Simulation summary

Q: What does BLYP give for Ti2NbCN2 (100) [I4mm, #107] (9.1 Å film) (remark: doubtful: it includes the strain energy of another functional's geometry)?
A: The surface energy is 2.4 J/m2.

Task: estimate the HSEsol+SOC result for the (010) surface of VAu [P21/m] (8.2 Å film) (remark: doubtful: it includes the strain energy of another functional's geometry).
Answer: surface energy 1.5 J/m2

Task: estimate the HSE12s result for LaVN2 (10-10) [P3121, #152] (16.0 Å film) (remark: doubtful: it includes the strain energy of another functional's geometry).
Answer: surface energy 0.5 J/m2

Task: estimate the HSE06 result for NbRhAu (110) [I4mm, #107] (7.1 Å film) (remark: doubtful: it includes the strain energy of another functional's geometry).
Answer: surface energy 1.7 J/m2